First-principles data

crystal, system, functional, remark, result
a-In–Ga–Zn–O with cation ratio In:Ga:Zn = 3:2:1, "Ga atom (bonded to 6 O; 3.79 Å from the defect) at interstitial H (charge +1; as a hydroxyl; nearest metals In at 2.6 Å, Ga at 2.6 Å, In at 2.8 Å, In at 3.1 Å and In at 3.1 Å)", LAK on r2SCAN geometries, such values missed their lab check; a learned potential made the glass; includes a lasting rearrangement of the glass, quadrupole coupling C_Q of ⁷¹Ga -12.3 MHz
a-In–Ga–Zn–O with cation ratio In:Ga:Zn = 1:2:1, "Ga atom (with a share of the trapped electrons; neighbours O at 1.89, 1.91 and 1.95 Å; nearest metal In at 2.64 Å; 1.43 Å from the defect) at an O vacancy (charge 0; the missing O was bonded to 1 In and 2 Ga; nearest metals Ga at 1.4 Å, In at 1.7 Å, Ga at 2.9 Å, Zn at 3.3 Å and Ga at 3.4 Å)", r²SCAN, such values missed their lab check; a learned potential made the glass, quadrupole coupling C_Q of ⁷¹Ga -16.2 MHz; field-gradient asymmetry η 0.34